DFT results

SiO(a) → O(a) + Si(a) dissociation step on the Mo(321) facet by r²SCAN+rVV10//rev-vdW-DF2 (remark: not checked against measurements) => surface reaction energy ΔE, each adsorbate in its own cell -0.49 eV
dissociation of adsorbed Al(CH3) into adsorbed Al and CH3 on the Rh(111) surface by r²SCAN+rVV10//rev-vdW-DF2 (remark: this method puts whole depositions too far uphill; the slab's lower magnetic state isn't used) => surface reaction energy ΔE, each adsorbate in its own cell 0.52 eV
bond scission of adsorbed CH2C(C)CH2 that gives CH2C(C)CH* and H* on ruthenium (10-11) by RPBE//rev-vdW-DF2 (remark: not checked against measurements) => surface reaction energy ΔE, each adsorbate in its own cell 0.01 eV
Ti(CH3)Cl3* + H* → TiCl3* + CH4* on TiN(100) (N/Ti termination) by optB88-vdW//rev-vdW-DF2 (remark: this method puts whole depositions too far uphill) => surface reaction energy ΔE, each adsorbate in its own cell 0.02 eV
a-Al2O3 with an OH site density of 7.2 sites/nm², reaction O-[C10H23Si]* + MoCl5 → O-MoCl4* + [C10H23Si]Cl at a full inhibitor layer of (dimethylamino)dimethyl(octyl)silane (bound by SiMe2(nOct)(NMe2) + H* → SiC10H23* + C2H7N; 2.7 per nm²), less one molecule per cell,, slab cell with a surface area of 1.11 nm² by r²SCAN+rVV10 (remark: not checked against measurements; energies may be too low, as the slab itself rearranged; one patch of a glass that a learned potential made; the slab has a lower form) => reaction energy to the adsorbed products, relative to the separated reactants -1.06 eV
bond scission of adsorbed W(C2H5)F2 that gives W(C2H5)F* and F* on tungsten (110) by optB88-vdW//rev-vdW-DF2 (remark: this method puts whole depositions too far uphill) => surface reaction energy ΔE, each adsorbate in its own cell -0.06 eV
the reaction Ir(C2H4)2(Cp)* → Ir(C2H4)(Cp)* + C2H4* on Ir(111) by optB88-vdW//rev-vdW-DF2 (remark: this method puts whole depositions too far uphill) => surface reaction energy ΔE, each adsorbate in its own cell -2.44 eV
CN(a) → C(a) + N(a) step on a RuAl(100) slab with Al termination by optB88-vdW//rev-vdW-DF2 (remark: not checked against measurements) => surface reaction energy ΔE, each adsorbate in its own cell 0.76 eV
SiClOCH(CH3)2* → CH3CH(CH3)O* + SiCl* on the Si-terminated C49-TiSi2(021) surface (a < c < b) by RPBE//rev-vdW-DF2 (remark: not checked against measurements) => surface reaction energy ΔE, each adsorbate in its own cell -0.42 eV
pristine β-Si3N4(0001), etch step COF2(g) → COF (on 1 N and 1 Si) + F (on 1 Si) (COF2 breaking its C-F bond), 1.50 nm² slab model by r²SCAN+rVV10 (remark: not checked against measurements; the surface is metastable, as it has a lower form) => reaction energy ΔEr (product relative to isolated reactants) -6.26 eV
dissociation of CH3C* into CH3* and C* on Si-terminated RhSi(011) (MnP structure, lattice parameters b < a < c) by RPBE//rev-vdW-DF2 (remark: not checked against measurements) => surface reaction energy ΔE, each adsorbate in its own cell 0.01 eV
Ni(acac)2* + O* → Ni(CH3C(O)CHC(CH2)O)(acac)* + OH* on Ni(111), acac: acetylacetonate by r²SCAN+rVV10//rev-vdW-DF2 (remark: this method puts whole depositions too far uphill; its magnetic state may differ from rev-vdW-DF2's) => surface reaction energy ΔE, each adsorbate in its own cell -0.58 eV
H-containing amorphous SiBCN (8 at.% H, simulated as Si28B24N54C8H10), reaction Si-N + HF → Si-F + H-N of one molecule with one Si-N bond, for one typical Si–N bond of length 1.67 Å, Si bound to 3 N and 1 C, departing N bound to 3 Si, Si–N–Si angles of 124° and 140° to this bond by r²SCAN+rVV10 (remark: this method missed its lab check on reaction energies; the glass is a bond-switching model; other bonds change too; this glass's gap and easiest reactions may be those of defects; the molecule falls apart with no barrier; the attacked bond doesn't fully break) => ΔrE relative to the infinitely separated molecule and glass, negative if exoergic 0.16 eV
the reaction Al(Me-amd)(C2H5)2* → Al(C2H5)2* + Me-amd* on Al/Ni-terminated NiAl(110), Me-amd: N,N'-dimethylacetamidinate by rev-vdW-DF2 (remark: this method puts whole depositions too far uphill) => surface reaction energy ΔE, each adsorbate in its own cell 0.12 eV
bond scission of adsorbed CFCOH that gives CFCO* and H* on copper (111) by r²SCAN+rVV10//rev-vdW-DF2 (remark: not checked against measurements) => surface reaction energy ΔE, each adsorbate in its own cell 0.35 eV
reaction Al(N(CH3)2)(iPr-amd)* → Al(iPr-amd)* + N(CH3)2* on Al/Co-terminated CoAl(110), iPr-amd: N,N'-diisopropylacetamidinate by RPBE//rev-vdW-DF2 (remark: this method puts whole depositions too far uphill) => surface reaction energy ΔE, each adsorbate in its own cell 0.12 eV